compound; space group; system; lab value; functional; remark; surface energy [J/m²]
Ni3Si(111) surface; Pm-3m; 8.1 Å thin film; -; PBE; -; 1.88
Ga3InC3(11-20) surface; P-6m2; 8.6 Å thin film; -; PBEsol; -; 1.49
ordered Al0.5Ga0.5P(11-20) surface; P3m1; 7.8 Å thin film; -; LDA; doubtful: it includes the strain energy of another functional's geometry; 0.92
NiAs-type CrSb(10-10) surface; P6_3/mmc; 10.3 Å thin film; -; WC; doubtful: it includes the strain energy of another functional's geometry; 1.16
Co; Fm-3m; (111) surface, 16.1 Å film; Co (Fm-3m): mean surface energy 2.282 J/m² (high temperature, near melting point); WC; doubtful: it includes the strain energy of another functional's geometry; 2.45
La4N2S3(100) surface; Pnnm; 10.2 Å thin film; -; PET-OMat-S (machine-learned potential); doubtful: the cells may differ in a second way, such as a distortion that only some of them made, so their differences needn't come from the stated change; 0.86
Al2Ni3Sb2(010) surface; Cm; 7.9 Å thin film; -; r²SCAN; doubtful: it includes the strain energy of another functional's geometry; 1.24
ScYAs2(110) surface; P4/mmm; 8.4 Å thin film; -; PBEsol; -; 0.75
ordered In0.5Ga0.5N(11-20) surface; R-3m; 6.3 Å thin film; -; PET-MAD-S 1.6 (machine-learned potential); -; 1.49
Cr2Nb2CN(110) surface; P4mm; 4.3 Å thin film; -; PBE; doubtful: it includes the strain energy of another functional's geometry; 2.05
TiBrCl; P4/nmm; (100) surface, 9.2 Å film; -; PBE; doubtful: the reference from which the result counts may be unsound; 0.09
PtCo2Fe(110) surface; Pmmm; 4.2 Å thin film; -; PBEsol; -; 2.13
Ni2PtFe(110) surface; Pmmm; 6.4 Å thin film; -; EAM (force field); -; 2.19
ordered CdSe0.5Te0.5(11-20) surface; P3m1; 8.9 Å thin film; -; r²SCAN; -; 0.24
ordered Ba0.5Sr0.5(010) surface; Cmmm; 13.4 Å thin film; -; MACE-MPA-0 (machine-learned potential); -; 0.26
L10 NiFe; P4/mmm; (101) surface, 12.1 Å film; -; PBE; doubtful: it includes the strain energy of another functional's geometry; 2.16